DFT results

Q: What does HISS give for V_Si decorated with H near the a-SiO<sub>2</sub>/a-InGaZnO<sub>4</sub> interface (distance from interface 1 into the amorphous SiO<sub>2</sub>: 1.8 Å) (remark: one site in one model; includes a wider rearrangement of the stack; not checked against measurements)?
A: The dissociation energy for release of a free H atom, defect charge q = +1 in both initial and final states is 5.63 eV, the dissociation energy for release of a free H atom, defect charge q = 0 in both initial and final states is 4.67 eV, the dissociation energy for release of a free H atom, defect charge q = -1 in both initial and final states is 5.19 eV and the detachment energy of hydrogen as a free atom when the Fermi level lies at midgap of amorphous InGaZnO<sub>4</sub> is 5.63 eV.